DFT results

[HSE06] tetragonal CuAlI4 [I-4, #82], In_Al, 1 of 5 replaced: c-axis length = 11.43 angstrom, average nearest-neighbor distance at the 4-coordinate dopant site = 2.743 angstrom
[PBEsol] tetragonal ZrCrB [P4/nmm, #129], V_Cr (q = 0), relative to the pure elements, supercell of 24 atoms: formation energy = 2.88 eV
[PBEsol] orthorhombic CaMgGe4O10 [Pmc21, #26]: calculated E_g = 2.79 eV
[PBE0] tetragonal Rb2SeF4Br2 [I4/mmm, #139], V_Se (q = 0), calculated in a cell of 36 atoms: calculated maximum gap around the Fermi energy = 2.981 eV, calculated energy of the lowest unoccupied state relative to the highest occupied state = 2.981 eV
[PBEsol] Y3NiGa3Si2 [P31m], neutral Y vacancy, 27-atom cell, from the pure elements: formation energy = 3.31 eV
[N12-SX] monoclinic Lu2TiO5 [C2/c, #15], V_Lu (q = 0), calculated in a cell of 32 atoms: calculated maximum gap around the Fermi energy = 1.936 eV, calculated energy of the lowest unoccupied state relative to the highest occupied state = 1.109 eV, total spin magnetic moment of the cell = 3 μ_B, maximum atom-resolved spin moment = 0.712 μ_B
[SevenNet-l3i5 (machine-learned potential)] monoclinic Cs2PbSn2Te4 [C2/m, #12]: B_0 = 16 GPa
[r2SCAN+SOC] Zr2TaSi2 [P4/mbm], (100) surface, 6.8 Å film: work function = 3.68 eV